{"formula": "InGaZnO4 (amorphous)", "case": "Zn atom (bonded to 4 O; 3.76 Å from the defect) at an O vacancy (charge 0; the missing O was bonded to 2 Ga and 1 Zn; nearest metals Ga at 1.3 Å, Zn at 1.9 Å, Ga at 2.5 Å, Ga at 3.1 Å and Zn at 3.4 Å)", "xc": "r2SCAN", "remark": "not checked against measurements; a learned potential made the glass; with the core hole its sign may differ", "initial-state Zn 1s core-level shift (CLS) from the mean Zn binding energy in the defect-free film [eV]": 0.31, "initial-state Zn 1s core-level binding energy shift relative to the same atom in the defect-free structure [eV]": 0.14}